DFT results

compound & space group & case & functional & remark & result \\
\hline
cubic lithium hexahydridoplatinate(IV) & Fm3̄m, #225 & (1 1 1) slab, 11.4 Å thick layer & HSE06 & - & film thickness measured between the outermost atomic centers 9.677 Å; minimum atomic pair distance r_min 1.623 Å \\
tetragonal Sr₂TeH₂ & I4/mmm, #139 & (1 0 0) slab, 8.2 Å thick layer & r2SCAN & - & film thickness measured between the outermost atomic centers 6.222 Å; minimum atomic pair distance r_min 2.313 Å \\
NaBH3 & P-1 & (110) surface, 11.2 Å film & r2SCAN & - & film thickness measured between the outermost atomic centers 9.860 Å; minimum atomic pair distance r_min 1.239 Å \\
beta-SrHN & - & (0 0 1) slab, 11.1 Å thick layer & r2SCAN & - & film thickness measured between the outermost atomic centers 10.41 Å; minimum atomic pair distance r_min 1.028 Å \\
monoclinic Li₂HgHF₆ & C2/m, #12 & (1 0 0) slab, 11.2 Å thick layer & r2SCAN & - & film thickness measured between the outermost atomic centers 9.957 Å; minimum atomic pair distance r_min 1.052 Å \\
rhombohedral sodium bisulfide & R3m, #160 & (112̄0) slab, 6.6 Å thick layer & HSE06 & - & film thickness measured between the outermost atomic centers 5.630 Å; minimum atomic pair distance r_min 1.346 Å \\
orthorhombic ordered Sc₀.₂In₀.₆Al₀.₂N & Imm2, #44 & (1 0 0) slab, 5.1 Å thick layer & r2SCAN & doubtful: the cell's symmetry or starting geometry may have kept it from a lower structure & film thickness measured between the outermost atomic centers 3.725 Å \\
laurionite-type HPbOI & - & (0 1 0) slab, 6.3 Å thick layer & HSE06 & - & film thickness measured between the outermost atomic centers 5.488 Å; minimum atomic pair distance r_min 0.963 Å \\